DFT results

cation-first MgCd3S3Te/GaIn3As4 interface with GaIn3As4 under −1.5% strain / GGA-PBEsol / absolute strain in the barrier layer 1.08 %
cation-first AlAs/Ga3InAs4 interface with Ga3InAs4 under +1% strain / GGA-PBEsol / absolute strain in the barrier layer 2.63 %
cation-first Al2AsSb/Ga3InAs4 interface with Ga3InAs4 under −1.2% strain / GGA-PBEsol / absolute strain in the barrier layer 3.70 %
layer of germanium on SiGe strained by −1% / GGA-PBEsol / absolute strain in the barrier layer 3.10 %
cation-first GaInP2/GaAs interface with GaAs under +0% strain / GGA-PBEsol / absolute strain in the barrier layer 0.0353 %
cation-first GaInAsSb/InAs interface with InAs under −0.5% strain / GGA-PBEsol / absolute strain in the barrier layer 0.622 %
GaInAsSb on In4As3Sb at −1% strain, cation first / GGA-PBEsol / absolute strain in the barrier layer 0.633 %
GaP on Si7Ge at +1% strain, cation first, with Ga–Si pairs / GGA-PBEsol / absolute strain in the barrier layer 1.49 %
cation-first ZnCdSe2/GaInAs2 interface with GaInAs2 under +0% strain / GGA-PBEsol / absolute strain in the barrier layer 0.273 %
cation-first Al4AsSb3/GaIn3As4 interface with GaIn3As4 under −1% strain / GGA-PBEsol / absolute strain in the barrier layer 1.93 %
MgZn3Se3Te grown cation layer first on In2PAs strained by −0.3%, with As–Be pairs incorporated / GGA-PBEsol / absolute strain in the barrier layer 2.46 %
cation-first AlInAs2/AlGa3As2Sb2 interface with AlGa3As2Sb2 under +0.25% strain / GGA-PBEsol / absolute strain in the barrier layer 0.465 %
cation-first Ga3InPAs3/GaAs interface with GaAs under −0.5% strain / GGA-PBEsol / absolute strain in the barrier layer 1.41 %
Ge7Sn/Ge at −1.2% strain / GGA-PBEsol / absolute strain in the barrier layer 3.05 %
cation-first In4P3As/GaInAs2 interface with GaInAs2 under +0.5% strain / GGA-PBEsol / absolute strain in the barrier layer 0.462 %
AlSb on Ge5Sn3 at −1.2% strain, anion first / GGA-PBEsol / absolute strain in the barrier layer 3.75 %
cation-first AlInAs2/GaInAs2 interface with GaInAs2 under +0% strain / GGA-PBEsol / absolute strain in the barrier layer 0.128 %
Ga2In2AsSb3 on InAs at +0% strain, cation first / GGA-PBEsol / absolute strain in the barrier layer 1.90 %
cation-first MgZn2CdSe4/GaInPSb interface with GaInPSb under +0% strain / GGA-PBEsol / absolute strain in the barrier layer 2.84 %
cation-first AlIn3As4/Ga4AsSb3 interface with Ga4AsSb3 under −0.5% strain / GGA-PBEsol / absolute strain in the barrier layer 0.251 %
cation-first In4PAs3/AlIn3As4 interface with AlIn3As4 under +0.25% strain / GGA-PBEsol / absolute strain in the barrier layer 0.593 %
cation-first GaIn3P2As2/AlGa3As2Sb2 interface with AlGa3As2Sb2 under −0.9% strain / GGA-PBEsol / absolute strain in the barrier layer 0.571 %
InP/GaInAs2 (ε = +0.25%, cation-first stacking, Si–Si pairs) / GGA-PBEsol / absolute strain in the barrier layer 0.173 %
AlInP2/Ga3InAs4 (ε = −0.6%, cation-first stacking, Si–Si pairs) / GGA-PBEsol / absolute strain in the barrier layer 1.02 %
cation-first InAs/Ga2AsSb interface with Ga2AsSb under +1.5% strain / GGA-PBEsol / absolute strain in the barrier layer 1.85 %
cation-first MgZnSeTe/Ga3InPAs3 interface with Ga3InPAs3 under +0% strain / GGA-PBEsol / absolute strain in the barrier layer 5.10 %
cation-first AlGaAsSb/GaIn3As4 interface with GaIn3As4 under −1% strain / GGA-PBEsol / absolute strain in the barrier layer 0.325 %
cation-first GaInAsSb/GaIn3As4 interface with GaIn3As4 under +0% strain / GGA-PBEsol / absolute strain in the barrier layer 1.87 %
cation-first MgCd3S3Te/Ga3InAs3Sb interface with Ga3InAs3Sb under −1.5% strain / GGA-PBEsol / absolute strain in the barrier layer 2.77 %
cation-first Al4AsSb3/InAs interface with InAs under +0% strain / GGA-PBEsol / absolute strain in the barrier layer 0.824 %
cation-first Ga3InAs4/GaAs interface with GaAs under +0.7% strain / GGA-PBEsol / absolute strain in the barrier layer 1.16 %
cation-first GaAs on +1.35% strained Si / GGA-PBEsol / absolute strain in the barrier layer 2.70 %